Calculated properties

Formula  Space group  Case  Functional  Remark  Result
cubic LaAlO3  Pm-3m  -1% biaxial strain in the (001) plane  r²SCAN  -  strain energy 2.983 meV/atom; average in-plane stress (tensile positive) -4.214 GPa
BaZn2Bi2  I4/mmm, #139  +1.5% uniaxial strain along [110]  BEEF-vdW  doubtful: the k-mesh, or the interpolation on it, may be too coarse  strain energy 0.330 meV/atom; longitudinal stress in uniaxial tension (+) or compression (−) 0.200 GPa
Ca2Ni6SnC  R-3m, #166  +1.2% biaxial strain in the (0001) plane  PBEsol  -  strain energy 2.247 meV/atom; average in-plane stress (tensile positive) 1.909 GPa
tetragonal PtS  -  +0.75% biaxial strain in the (001) plane  GFN1-xTB (tight binding)  doubtful: it relaxed to a cell whose proportions differ from the given one's by over 8%  strain energy 0.498 meV/atom; average in-plane stress (tensile positive) 0.598 GPa